Computed values

fully passivated Si(100)-2×1 with one OH on each dimer atom along one side of the row and one H on each along the other, band of the bend of SiH bonded to three Si (4 modes per cell) at the reacting site before the step O-H* + MoO2Cl2 → O-MoO2Cl* + HCl, in-plane cell area of 1.2 nm² / DFT (PBEsol) (remark: not checked against measurements; rough, from few k-points) / IR band intensity per simulation cell (sum over both field directions parallel to the surface): 1100 km/mol
aqueous cleavage of the Si-O bond of SiF-O at a corner of the cage Si4O6, whose other corners bear H (a cluster model of SiO2) by HF2⁻, 3 added explicit waters, c(etchant) = 1 mol/L, along the associative path / ωB97M-V/SMD//B3LYP-D4 (remark: this method missed its lab check) / electronic energy of the product complex relative to the isolated reactants: -153.3 kJ/mol
amorphous silicon oxycarbide with 9% C and no H (modelled as Si42C10O64), one triplet O2 molecule, at one cell's bottleneck, in a ring of 10 Si, 1 C and 9 O atoms, centred 2.35 Å from the nearest atom of the undisturbed glass, closest contact O to O 2.49 Å, at the transition state / r2SCAN+rVV10 (remark: the glass is a bond-switching model; the search can miss sites where the gas takes an electron or reacts) / net Bader charge on the molecule: -0.02 e / molecular spin moment ratio μ_mol/μ_free: 0.99 / molecular bond length: 1.226 Å / displacement of the most displaced atom of the amorphous host: 0.17 Å / deformation energy of the glass: 0.11 eV
low-cristobalite SiO2 (101) facet terminated by single silanols at 4.9/nm², S atom (in Cl2HMoOS; bonded to H and Mo; accepting an H bond from O) of the adsorbed product of the step O-MoOCl3* + H2S → O-MoOCl2(SH)* + HCl (earlier: MoOCl4 binds at O-H and loses Cl as HCl), adsorption density 0.61 nm⁻² / r2SCAN ΔSCF on r2SCAN+rVV10 geometries (remark: not checked against measurements; the product may have lower forms) / S 2p3/2 CLS relative to S coordinated to 2 H in an isolated H2S molecule: -1.82 eV / initial-state S 2p3/2 chemical shift referenced to S bonded to 2 H atoms in the free H2S molecule: 0.45 eV / S 2p3/2 final-state shift (screening part only) vs. S bonded to 2 H in H2S(g): -2.27 eV
wurtzite AlN with B on 4.17% of the cation sites and La on 4.17% of the cation sites, stress-free, one quasi-random Al44B2La2N48 cell / hybrid DFT (HSE06) (remark: the same calculation in r2SCAN+rVV10 missed its lab check) / squared thickness-mode coupling factor k_t²: 6.8 %
AlMe2Cl adsorbed on Pt(111), with a quarter layer of O in fcc hollows (2×2), coverage 0.94 × 10¹⁴ cm⁻², molecular state / rev-vdW-DF2 (remark: at best metastable, as a reacted form is lower in r2SCAN+rVV10) / shortest bond from adsorbate Al to surface O: 1.87 Å
As(C2O4)(OH)4⁻ (aq), octahedral, singlet, ligand bound by 2 carboxyl O; ligand, in any protonation state: oxalate / B3LYP-D4/C-PCM with no outer waters / oxygen–hydrogen bond length for the most positive hydrogen: 0.971 Å / zero-point energy: 216.1 kJ/mol / number of atoms coordinated to As: 6
(001) SnF4 surface, reaction Sn(SCH3)2* + F* + CH3SH(g) → Sn(SCH3)3* + HF(g) at a top Sn atom (originally bonded to 6 F), surface area of 1.65 nm² per cell / rev-vdW-DF2//r2SCAN+rVV10 (remark: not checked against measurements; a state may be metastable) / ligand uptake energy (negative = exothermic): -0.06 eV
PtSi (space group Pnma), (201) surface, outer planes as cut: Si/Pt/PtSi/PtSi at depths of 0.0/0.3/0.6/1.7 Å, axes: 5.7 × 3.6 × 6.0 Å / rev-vdW-DF2 (remark: not checked against measurements) / work function: 5.12 eV; vs experiment: PtSi (Pnma): work function = 5.4 eV (approximate mid-value of reported values)
pseudomorphic Cu on Pd(110) / rev-vdW-DF2 (remark: the same calculation in r2SCAN+rVV10 missed its lab check on wetting; two layers have merged into one denser, buckled layer) / layer-resolved formation energy per atom, ML 3, relative to unstrained bulk metal: -0.08 eV
m-ZrO2, point defect Ti_Zr, charge -2, spin 1, about C1 symmetry, nucleus: O with 3 Zr at 2.11 to 2.20 Å and 1 Ti at 2.26 Å, 2.26 Å from the atom with the most spin / hybrid DFT (HSE06) / smallest-magnitude principal value of the ¹⁷O hyperfine tensor: 0.23 MHz / intermediate-magnitude principal value of the ¹⁷O hyperfine tensor: 2.26 MHz / principal component of A(¹⁷O) with the largest absolute value: 3.40 MHz / core-polarization contribution to the ¹⁷O isotropic hyperfine coupling constant: 0.36 MHz
pristine Mo(110), MoCl5 adsorbed on a full inhibitor layer of butyl(dimethylamino)dimethylsilane (bound by SiMe2(nBu)(NMe2) → SiC8H20N* + ½ H2; 2.0 per nm²), A = 1.54 nm² per cell / r2SCAN+rVV10 (remark: not checked against measurements; the adsorbed precursor is ionized, so this holds only at about one per cell) / E_ads of the molecule (negative = bound): -2.58 eV
*N(CH3)3 + *O → *CH3N(CH2)CH3 + *OH on Ru(0001) / RPBE//rev-vdW-DF2 / activation energy Ea (reference: reactants adsorbed separately): 1.70 eV
single Al atom on freestanding pristine monolayer 1T-HfS2 / r2SCAN+rVV10 (remark: this method missed its lab check; may not be converged) / ETS (through-sheet penetration, free atom = 0): 1.11 eV / ETS for penetration vs. bulk Al: 4.84 eV
a-InGaZnO4 at a low density of 4.75 g/cm³, O atom (bonded to 2 In and 1 Ga; 3.41 Å from the defect) at an O vacancy holding two H (charge 0; as two H on metals; the missing O was bonded to 1 Ga and 2 Zn; nearest metals Ga at 1.8 Å, Zn at 2.0 Å, Zn at 2.8 Å, In at 2.9 Å and Ga at 3.7 Å) / DFT (r2SCAN) (remark: such values missed their lab check; a learned potential made the glass; the sign means little, as η is near 1) / oxygen-17 quadrupolar coupling C_Q: 4.09 MHz / electric field gradient asymmetry parameter: 0.98
gaseous Al(tBu)2, name: bis(tert-butyl)aluminium / r2SCAN-D4//ωB97X-D3(BJ) / adiabatic ionization potential: 5.95 eV
beta-Si3N4 (space group P63/m), C_N-H_i, charge -1, spin 1/2, on the N site with 3 Si at a mean 1.74 Å, about Cs symmetry, nucleus: Si with 4 N at 1.70 to 1.73 Å, 3.12 Å from the atom with the most spin / hybrid DFT (HSE06) (remark: this charge is never the stable one; the isotropic part lacks core polarization) / isotropic hyperfine constant a(²⁹Si): -126 MHz / anisotropic ²⁹Si hyperfine constant b (A∥ = a + 2b): -6.06 MHz
amorphous In-Ga-Zn-O (In:Ga:Zn = 1:3:2), O atom (bonded to 1 In, 1 Ga and 1 Zn; 3.80 Å from the defect) at an O vacancy holding one H (charge +1; as H on metal; the missing O was bonded to 2 Ga and 1 Zn; nearest metals Ga at 1.7 Å, Zn at 1.9 Å, Ga at 2.1 Å, Ga at 2.9 Å and In at 3.5 Å) / LAK on r2SCAN geometries (remark: such values missed their lab check; a learned potential made the glass) / oxygen-17 quadrupolar coupling C_Q: 4.00 MHz
pristine W(110), tetrakis(dimethylamido)hafnium adsorbed on a full inhibitor layer of trimethoxy(phenyl)silane (bound by SiPh(OMe)3 → SiC9H13O3* + ½ H2; 1.3 per nm²), less one molecule per cell,, at a gas pressure of 10 Pa, in a 1.48 nm² simulation cell / transition-state theory on rev-vdW-DF2//r2SCAN+rVV10 (remark: not checked against measurements; with estimated vibrations) / log10 θeq of the intact molecule at 250 °C, neglecting reactions: 0.0
interstitial H defect in the near-interface region of a HfO2/SiO2/Si0.75Ge0.25(001) stack with the Si0.75Ge0.25 strained to match Si, in the Si0.75Ge0.25 layer, 0.5 Å from its lower (001) boundary with SiO2 (interface 4), +1 state bonded to 1 Si, -1 state to 1 Si / TASK (remark: one site in one model; shallow levels aren't counted) / energetically favoured charge state with EF at the top of the Si0.75Ge0.25 valence band: 1 e / charge state with the lowest formation energy for EF at the CBM of Si0.75Ge0.25: -1 e
the gas-phase dissociative ionization e⁻ + GaCl(AsH3) → Ga(AsH3) + Cl⁺ + 2 e⁻ / PBE0-D3(BJ)//ωB97X-D3(BJ) (remark: not checked against measurements) / thermochemical threshold at 0 K: 17.60 eV
polar orthorhombic (Pca21) ZrO2 with Co on 9.38% of the cation sites and compensating vacancies on 4.69% of the O sites, stress-free, one quasi-random Zr29Co3O61 cell / DFT (r2SCAN) (remark: not checked against measurements) / lattice parameter a: 5.252 Å / b-axis lattice constant: 5.062 Å / cell length c: 5.119 Å
third intermediate in the aqueous cleavage of the Si-O bond of SiF3-OSi(CH3)3 (a cluster model of a silylated oxide or low-k film) by OH⁻, 3 further explicit waters, etchant at 1 mol/L, associative path; at this point: adduct / ωB97M-V/SMD//B3LYP-D4 / bond order (Wiberg) of the Si–O linkage to the departing fragment: 0.32 / IAO atomic charge at the Si centre: 1.94 e / IAO partial charge of the leaving oxygen atom: -0.82 e
single gas-phase pair of neutral Hf and Re atoms, lowest electronic state found, interaction energy divided by the bare nuclear Coulomb repulsion / scalar-relativistic r2SCAN (remark: not checked against measurements; lacks spin-orbit coupling, which matters here) / V(r)/[Z₁Z₂e²/(4πε₀r)] at a separation of 1.8 Å: -9.42e-06 / V(r)/[Z₁Z₂e²/(4πε₀r)] at a separation of 2 Å: -7.82e-05
hexagonal La2O3 (space group P-3m1), point defect Ti_La, using elemental reference phases for the atomic chemical potentials / rev-vdW-DF2 with HSE06 band edges (remark: not checked against measurements) / formation energy with the Fermi level at midgap: 0.90 eV / defect charge state q (EF at midgap): 1 e
Nb (space group Im-3m), free-standing 0.94 nm thick (110) film, 4 atomic layers / RPBE on rescaled r2SCAN geometries / g(EF), electronic density of states per atom at the Fermi level: 1.38 states/(eV atom)
amorphous GaZnO_x (Ga/Zn = 5/1), Zn atom (bonded to 5 O; 3.77 Å from the defect) at an O vacancy holding one H (charge +1; as H on metal; the missing O was bonded to 3 Ga; nearest metals Ga at 2.0 Å, Ga at 2.4 Å, Ga at 2.5 Å, Ga at 3.1 Å and Zn at 3.5 Å) / LAK on r2SCAN geometries (remark: such values missed their lab check; a learned potential made the glass) / electric quadrupole interaction constant C_Q(⁶⁷Zn): -18.5 MHz
WO3 (space group P21/c), point defect As_i, dopant-favourable growth limit, μ_As − μ_As(elemental) = 0 eV / r2SCAN with HSE06 band edges (remark: a lower state may be missing; not checked against measurements) / formation energy in the +3 charge state with the Fermi level at the valence band maximum: -7.33 eV / formation energy with the Fermi level at midgap: -2.67 eV
WF6(ads) on a-Al2O3, OH site density 7.2 /nm², coverage 0.90 × 10¹⁴ cm⁻², molecular state / HSE06-D3//r2SCAN+rVV10 (remark: not checked against measurements; one small patch, and a learned potential made the glass; the surface is metastable, as it has a lower form; a bond of the surface opens) / E_ads (negative for stable adsorption): -1.36 eV
slab model of the monoclinic Hf0.5Zr0.5O2 (001) surface (P21/c, free-standing, 6 cation layers), Hf/Zr alternating plane by plane, after adsorption of 1 NH3 per side per 27 Å² cell / r2SCAN+rVV10 (remark: the same calculation in HSE06 missed its lab check; sensitive to the arrangement of H; the k-mesh can miss a band edge) / ionisation potential from the bulk valence band maximum at the higher-vacuum-level face: 6.58 eV / ionisation energy from the bulk band edge (face with the lower vacuum level): 6.43 eV
the reaction AlH(N(CH3)2)* → Al(N(CH3)2)* + H* on Al/Rh-terminated RhAl(110) / harmonic transition-state theory on rev-vdW-DF2 (remark: this method missed its lab check on barriers) / log10 k_fwd (s⁻¹) at 200 °C: 13.0 / log10 k_fwd (s⁻¹) at 300 °C: 13.1 / log10 k_fwd (s⁻¹) at 400 °C: 13.1 / lg(k_rev/s⁻¹) at 300 °C, site-normalised, unit coverages: 12.2
CHC adsorbed on Al/Co-terminated CoAl(110) / rev-vdW-DF2 / adsorbate net charge from Bader charge analysis: -1.48 e / ΔΦ_ads at an area of 0.91 nm² per adsorbate: -0.12 eV / top harmonic vibrational frequency of the adsorbed species: 3025 1/cm